DFT-PBEsol predicts that BaNi2GeAs (C2/m) has a smallest first-neighbour distance of barium of 3.277 Å and a largest Ba–ligand distance in the first coordination shell of 3.813 Å.
PBE0@PBE predicts that Al4TeSeS2 (P3m1, trigonal) has a computed smallest direct gap of 2.515 eV.
DFT-HSE06 gives a nanosheet of MnBi$_{2}$Se$_{4}$ a CBM depth below vacuum of 4.51 eV.
PET-OMat-S (machine-learned potential) gives trigonal Cd$_{6}$SSe$_{2}$Te$_{3}$ (P3m1) an elastic constant C$_{44}$ of 11.88 GPa.